Computed values

Ti4GaC2As [P-6m2] by DFT-PBEsol => min. optical phonon freq. at Γ (imag. as negative) 100.6 cm-1, phonon-limited basal-plane resistivity at 300 K 35.10 uOhm cm, 300 K lattice-scattering resistivity along c 62.74 uOhm cm, λep 0.735, mean free path of electrons at 300 K 3.968 nm
SbSeCl [P6₃mc] by rev-vdW-DF2 (remark: without LO-TO splitting) => top zone-centre optical mode 232 cm-1
Ta₃VW₄ [Cmmm] by PET-MAD-S 1.6 (machine-learned potential) => formation enthalpy -0.07 eV per atom
Nb₃Mo₂Rh [P4/mmm] by DFT (r2SCAN) => density ρ 9.630 g/cc, average nearest-neighbor distance 2.757 Å, lattice constant a 3.219 Å, c-axis lattice parameter 9.547 Å, ⟨d⟩ from the Nb site to its 14 NNs 2.961 Å